crystal & symmetry & theory & result \\
\hline
La$_{2}$SnI$_{8}$ (lanthanum tin iodide) & C2/m & r2SCAN+rVV10 & mean Bader effective charge Q$_{B}$ of La 1.87 e; mean Bader effective charge Q$_{B}$ of Sn 0.97 e; mean Bader effective charge Q$_{B}$ of I -0.59 e \\
C$_{16}$H$_{14}$O$_{6}$Zn & P2$_{1}$ & r2SCAN+rVV10 & mean Bader effective charge Q$_{B}$ of Zn 1.40 e; mean Bader effective charge Q$_{B}$ of H 0.15 e; mean Bader effective charge Q$_{B}$ of C 0.25 e; mean Bader effective charge Q$_{B}$ of O -1.25 e \\
C$_{12}$H$_{17}$ClFNO & P2$_{1}$ & r2SCAN+rVV10 & mean Bader effective charge Q$_{B}$ of C 0.12 e; mean Bader effective charge Q$_{B}$ of H 0.13 e; mean Bader effective charge Q$_{B}$ of O -1.19 e; mean Bader effective charge Q$_{B}$ of N -1.11 e; mean Bader effective charge Q$_{B}$ of Cl -0.77 e; mean Bader effective charge Q$_{B}$ of F -0.70 e \\
C$_{18}$H$_{12}$N$_{4}$ & P$\bar{1}$ & r2SCAN+rVV10 & mean Bader effective charge Q$_{B}$ of C 0.24 e; mean Bader effective charge Q$_{B}$ of H 0.07 e; mean Bader effective charge Q$_{B}$ of N -1.27 e \\
Sc6Ni18Si11 & Immm & r2SCAN & mean Bader effective charge Q$_{B}$ of Sc 1.58 e; mean Bader effective charge Q$_{B}$ of Ni -0.56 e; mean Bader effective charge Q$_{B}$ of Si 0.05 e \\
GdTl$_9$Se$_6$ & I4/m, no. 87 & r2SCAN+rVV10 & mean Bader effective charge Q$_{B}$ of Tl 0.46 e; mean Bader effective charge Q$_{B}$ of Gd 1.82 e; mean Bader effective charge Q$_{B}$ of Se -1.00 e \\
C$_{8}$H$_{6}$Br$_{3}$NO & Pca2$_{1}$ & r2SCAN+rVV10 & mean Bader effective charge Q$_{B}$ of C 0.22 e; mean Bader effective charge Q$_{B}$ of H 0.14 e; mean Bader effective charge Q$_{B}$ of O -1.23 e; mean Bader effective charge Q$_{B}$ of N -1.34 e; mean Bader effective charge Q$_{B}$ of Br -0.02 e \\
Ca-Ag compound CaAg$_{4}$ & I4/m & r2SCAN & mean Bader effective charge Q$_{B}$ of Ca 1.37 e; mean Bader effective charge Q$_{B}$ of Ag -0.34 e \\
Gd-Pd-In compound GdPdIn$_{2}$ & Cmcm & r2SCAN & mean Bader effective charge Q$_{B}$ of Gd 1.50 e; mean Bader effective charge Q$_{B}$ of Pd -1.18 e; mean Bader effective charge Q$_{B}$ of In -0.16 e \\
TlBrF & Pm & r2SCAN+rVV10 & mean Bader effective charge Q$_{B}$ of Tl 1.16 e; mean Bader effective charge Q$_{B}$ of Br -0.43 e; mean Bader effective charge Q$_{B}$ of F -0.73 e \\
Co-Pt compound Co$_{4}$Pt & Imma & r2SCAN & mean Bader effective charge Q$_{B}$ of Co 0.24 e; mean Bader effective charge Q$_{B}$ of Pt -0.94 e \\
Y$_{3}$Cu$_{3}$Sb$_{4}$ (yttrium copper antimonide) & I$\bar{4}$3d & r2SCAN & mean Bader effective charge Q$_{B}$ of Y 1.72 e; mean Bader effective charge Q$_{B}$ of Cu -0.51 e; mean Bader effective charge Q$_{B}$ of Sb -0.91 e \\
Rh$_{2}$Se$_{3}$ (rhodium selenide) & P$\bar{3}$1c & r2SCAN & mean Bader effective charge Q$_{B}$ of Rh 0.34 e; mean Bader effective charge Q$_{B}$ of Se -0.23 e \\
V-Fe-Rh compound VFe$_{3}$Rh$_{4}$ & Pmma & r2SCAN & mean Bader effective charge Q$_{B}$ of V 1.20 e; mean Bader effective charge Q$_{B}$ of Fe 0.63 e; mean Bader effective charge Q$_{B}$ of Rh -0.77 e \\
KRhPaS$_{3}$ (potassium rhodium protactinium sulfide) & Cmcm & r2SCAN & mean Bader effective charge Q$_{B}$ of K 0.84 e; mean Bader effective charge Q$_{B}$ of Rh -0.03 e; mean Bader effective charge Q$_{B}$ of Pa 2.15 e; mean Bader effective charge Q$_{B}$ of S -0.99 e \\
Y$_{3}$Rh$_{2}$Ge$_{4}$ (yttrium rhodium germanide) & C2/m & r2SCAN & mean Bader effective charge Q$_{B}$ of Y 1.67 e; mean Bader effective charge Q$_{B}$ of Rh -0.93 e; mean Bader effective charge Q$_{B}$ of Ge -0.78 e \\
Cr-Fe-Ru compound CrFe$_{2}$Ru & P4/mmm & r2SCAN & mean Bader effective charge Q$_{B}$ of Cr 0.66 e; mean Bader effective charge Q$_{B}$ of Fe 0.09 e; mean Bader effective charge Q$_{B}$ of Ru -0.84 e \\
Cu$_{2}$MnSbO$_{4}$ & P$\bar{3}$m1 & r2SCAN+U & mean Bader effective charge Q$_{B}$ of Cu 0.61 e; mean Bader effective charge Q$_{B}$ of Mn 1.73 e; mean Bader effective charge Q$_{B}$ of Sb 1.94 e; mean Bader effective charge Q$_{B}$ of O -1.22 e \\
Heusler LiNi$_{2}$Sn & - & r2SCAN & mean Bader effective charge Q$_{B}$ of Li 0.84 e; mean Bader effective charge Q$_{B}$ of Ni -0.45 e; mean Bader effective charge Q$_{B}$ of Sn 0.06 e \\
TlBaTaS$_{4}$ (thallium barium tantalum sulfide) & Pnma & r2SCAN+rVV10 & mean Bader effective charge Q$_{B}$ of Tl 0.67 e; mean Bader effective charge Q$_{B}$ of Ba 1.54 e; mean Bader effective charge Q$_{B}$ of Ta 2.05 e; mean Bader effective charge Q$_{B}$ of S -1.07 e \\